Calculated properties

When LaGeSi (space group Immm) is calculated with r²SCAN, the La 5d contribution to N(EF) in states per eV per La atom is 0.49, the La 4f contribution to N(EF) in states per eV per La atom is 0.15, the Ge 4s contribution to N(EF) in states per eV per Ge atom is 0.070, the Ge 4p contribution to N(EF) in states per eV per Ge atom is 0.28 and the Si 3p contribution to N(EF) in states per eV per Si atom is 0.25.
When Au2CuPd3 (space group Cmmm) is calculated with r²SCAN, the Pd 4d contribution to N(EF) in states per eV per Pd atom is 0.60, the Cu 3d contribution to N(EF) in states per eV per Cu atom is 0.19 and the Au 5d contribution to N(EF) in states per eV per Au atom is 0.16.
When La5Ni2Sb (space group I4/mcm) is calculated with r²SCAN, the La 5d contribution to N(EF) in states per eV per La atom is 0.95, the La 4f contribution to N(EF) in states per eV per La atom is 0.10, the Ni 3d contribution to N(EF) in states per eV per Ni atom is 0.35, the Sb 5s contribution to N(EF) in states per eV per Sb atom is 0.033 and the Sb 5p contribution to N(EF) in states per eV per Sb atom is 0.16.
We ran r2SCAN+rVV10 on PdCo3Se8 (space group C2/m) and found that its Co 3d contribution to N(EF) in states per eV per Co atom is 0.61, its Pd 4d contribution to N(EF) in states per eV per Pd atom is 0.11 and its Se 4p contribution to N(EF) in states per eV per Se atom is 0.50.
We ran r²SCAN on CrLaAs2 (space group R-3m) and found that its La 5d contribution to N(EF) in states per eV per La atom is 0.082, its La 4f contribution to N(EF) in states per eV per La atom is 0.013, its Cr 3d contribution to N(EF) in states per eV per Cr atom is 0.053, its As 4s contribution to N(EF) in states per eV per As atom is 0.002 and its As 4p contribution to N(EF) in states per eV per As atom is 0.018.
When Ni2GdCaP2 (space group P63/mmc) is calculated with r²SCAN, the Ca 3d contribution to N(EF) in states per eV per Ca atom is 0.17, the Gd 5d contribution to N(EF) in states per eV per Gd atom is 0.36, the Gd 4f contribution to N(EF) in states per eV per Gd atom is 0.022, the Ni 3d contribution to N(EF) in states per eV per Ni atom is 0.42 and the P 3p contribution to N(EF) in states per eV per P atom is 0.23.
When CuRu5Si4 (space group P4/mmm) is calculated with r²SCAN, the Ru 4d contribution to N(EF) in states per eV per Ru atom is 0.86, the Cu 3d contribution to N(EF) in states per eV per Cu atom is 0.64 and the Si 3p contribution to N(EF) in states per eV per Si atom is 0.092.
When Mg2RhIn3 (space group P63/mmc) is calculated with r²SCAN, the Rh 4d contribution to N(EF) in states per eV per Rh atom is 0.49, the In 5s contribution to N(EF) in states per eV per In atom is 0.066 and the In 5p contribution to N(EF) in states per eV per In atom is 0.40.
We ran r2SCAN+rVV10 on Bi4Pt4Ba3 (space group P-1) and found that its Ba 5d contribution to N(EF) in states per eV per Ba atom is 0.38, its Pt 5d contribution to N(EF) in states per eV per Pt atom is 0.38, its Bi 6s contribution to N(EF) in states per eV per Bi atom is 0.045 and its Bi 6p contribution to N(EF) in states per eV per Bi atom is 0.57.
When Pt2RuSc3Ge3 (space group Amm2) is calculated with r²SCAN, the Sc 3d contribution to N(EF) in states per eV per Sc atom is 0.56, the Ru 4d contribution to N(EF) in states per eV per Ru atom is 0.78, the Pt 5d contribution to N(EF) in states per eV per Pt atom is 0.41, the Ge 4s contribution to N(EF) in states per eV per Ge atom is 0.038 and the Ge 4p contribution to N(EF) in states per eV per Ge atom is 0.25.
When Ga2AuIrCa (space group P4/nmm) is calculated with r²SCAN, the Ca 3d contribution to N(EF) in states per eV per Ca atom is 0.32, the Ir 5d contribution to N(EF) in states per eV per Ir atom is 0.50, the Au 5d contribution to N(EF) in states per eV per Au atom is 0.12, the Ga 4s contribution to N(EF) in states per eV per Ga atom is 0.084 and the Ga 4p contribution to N(EF) in states per eV per Ga atom is 0.44.
When In4Pt2Pd (space group R-3m) is calculated with r²SCAN, the Pd 4d contribution to N(EF) in states per eV per Pd atom is 0.19, the Pt 5d contribution to N(EF) in states per eV per Pt atom is 0.25, the In 5s contribution to N(EF) in states per eV per In atom is 0.11 and the In 5p contribution to N(EF) in states per eV per In atom is 0.46.
We ran r²SCAN on Ni5GeAs2 (space group Immm) and found that its Ni 3d contribution to N(EF) in states per eV per Ni atom is 0.68, its Ge 4s contribution to N(EF) in states per eV per Ge atom is 0.043, its Ge 4p contribution to N(EF) in states per eV per Ge atom is 0.39, its As 4s contribution to N(EF) in states per eV per As atom is 0.082 and its As 4p contribution to N(EF) in states per eV per As atom is 0.38.
When Ga3Co8Mn4Si (space group R-3m) is calculated with r²SCAN, the Mn 3d contribution to N(EF) in states per eV per Mn atom is 0.57, the Co 3d contribution to N(EF) in states per eV per Co atom is 0.59, the Ga 4s contribution to N(EF) in states per eV per Ga atom is 0.016, the Ga 4p contribution to N(EF) in states per eV per Ga atom is 0.14 and the Si 3p contribution to N(EF) in states per eV per Si atom is 0.14.
We ran r²SCAN on In4Hf2Y (space group I4/mmm) and found that its Y 4d contribution to N(EF) in states per eV per Y atom is 0.52, its Hf 5d contribution to N(EF) in states per eV per Hf atom is 0.83, its In 5s contribution to N(EF) in states per eV per In atom is 0.015 and its In 5p contribution to N(EF) in states per eV per In atom is 0.16.
When Co2Zr13 (space group P-1) is calculated with r²SCAN, the Zr 4d contribution to N(EF) in states per eV per Zr atom is 0.92 and the Co 3d contribution to N(EF) in states per eV per Co atom is 0.49.
We ran r²SCAN on Pd2CuAg (space group R-3m) and found that its Pd 4d contribution to N(EF) in states per eV per Pd atom is 0.66, its Cu 3d contribution to N(EF) in states per eV per Cu atom is 0.13 and its Ag 4d contribution to N(EF) in states per eV per Ag atom is 0.032.
When platinum (space group I4/mmm) is calculated with r²SCAN, the Pt 5d contribution to N(EF) in states per eV per Pt atom is 1.00.
We ran r²SCAN on SnAuTi4C2 (space group P-6m2) and found that its Ti 3d contribution to N(EF) in states per eV per Ti atom is 0.99, its Au 5d contribution to N(EF) in states per eV per Au atom is 0.11, its Sn 5s contribution to N(EF) in states per eV per Sn atom is 0.017, its Sn 5p contribution to N(EF) in states per eV per Sn atom is 0.13 and its C 2p contribution to N(EF) in states per eV per C atom is 0.092.
We ran r²SCAN on HfCu8In3 (space group R3m) and found that its Hf 5d contribution to N(EF) in states per eV per Hf atom is 0.73, its Cu 3d contribution to N(EF) in states per eV per Cu atom is 0.067, its In 5s contribution to N(EF) in states per eV per In atom is 0.074 and its In 5p contribution to N(EF) in states per eV per In atom is 0.24.
We ran r²SCAN on In3ZnZr5 (space group P63/mcm) and found that its Zr 4d contribution to N(EF) in states per eV per Zr atom is 1.03, its Zn 3d contribution to N(EF) in states per eV per Zn atom is 0.013, its In 5s contribution to N(EF) in states per eV per In atom is 0.017 and its In 5p contribution to N(EF) in states per eV per In atom is 0.28.
When Al4Ga3AgSr2 (space group P-4m2) is calculated with r²SCAN, the Sr 4d contribution to N(EF) in states per eV per Sr atom is 0.27, the Ag 4d contribution to N(EF) in states per eV per Ag atom is 0.061, the Ga 4s contribution to N(EF) in states per eV per Ga atom is 0.013, the Ga 4p contribution to N(EF) in states per eV per Ga atom is 0.20 and the Al 3p contribution to N(EF) in states per eV per Al atom is 0.22.
When LaMg8Pd4 (space group I4/mmm) is calculated with r²SCAN, the La 5d contribution to N(EF) in states per eV per La atom is 1.94, the La 4f contribution to N(EF) in states per eV per La atom is 0.073 and the Pd 4d contribution to N(EF) in states per eV per Pd atom is 0.16.
When AgCuSe4 (space group P2/c) is calculated with r²SCAN, the Ag 4d contribution to N(EF) in states per eV per Ag atom is 0.031, the Cu 3d contribution to N(EF) in states per eV per Cu atom is 0.086 and the Se 4p contribution to N(EF) in states per eV per Se atom is 0.11.
When SrYZn2 (space group P4/mmm) is calculated with r²SCAN, the Sr 4d contribution to N(EF) in states per eV per Sr atom is 0.54, the Y 4d contribution to N(EF) in states per eV per Y atom is 0.83 and the Zn 3d contribution to N(EF) in states per eV per Zn atom is 0.007.
We ran r²SCAN on CdNaRb2F6 (space group Fm-3m) and found that its Cd 4d contribution to N(EF) in states per eV per Cd atom is 1.14 and its F 2p contribution to N(EF) in states per eV per F atom is 0.81.
When IrRh2Mn (space group P4/mmm) is calculated with r²SCAN, the Mn 3d contribution to N(EF) in states per eV per Mn atom is 0.50, the Rh 4d contribution to N(EF) in states per eV per Rh atom is 0.98 and the Ir 5d contribution to N(EF) in states per eV per Ir atom is 1.01.
When ZnCuSc2 (space group P4/mmm) is calculated with r²SCAN, the Sc 3d contribution to N(EF) in states per eV per Sc atom is 0.85, the Cu 3d contribution to N(EF) in states per eV per Cu atom is 0.095 and the Zn 3d contribution to N(EF) in states per eV per Zn atom is 0.016.
We ran r2SCAN+rVV10 on La6Si2PBr3 (space group C2/m) and found that its La 5d contribution to N(EF) in states per eV per La atom is 0.74, its La 4f contribution to N(EF) in states per eV per La atom is 0.092, its Si 3p contribution to N(EF) in states per eV per Si atom is 0.093, its P 3p contribution to N(EF) in states per eV per P atom is 0.037 and its Br 4p contribution to N(EF) in states per eV per Br atom is 0.044.
When Al7Ca (space group Fm-3m) is calculated with r²SCAN, the Ca 3d contribution to N(EF) in states per eV per Ca atom is 0.29 and the Al 3p contribution to N(EF) in states per eV per Al atom is 0.25.
When NiBaSb2 (space group Fmm2) is calculated with r2SCAN+rVV10, the Ba 5d contribution to N(EF) in states per eV per Ba atom is 0.47, the Ni 3d contribution to N(EF) in states per eV per Ni atom is 0.81, the Sb 5s contribution to N(EF) in states per eV per Sb atom is 0.013 and the Sb 5p contribution to N(EF) in states per eV per Sb atom is 0.42.
When Sr2NiGa3 (space group Pmm2) is calculated with r²SCAN, the Sr 4d contribution to N(EF) in states per eV per Sr atom is 0.51, the Ni 3d contribution to N(EF) in states per eV per Ni atom is 0.73, the Ga 4s contribution to N(EF) in states per eV per Ga atom is 0.045 and the Ga 4p contribution to N(EF) in states per eV per Ga atom is 0.71.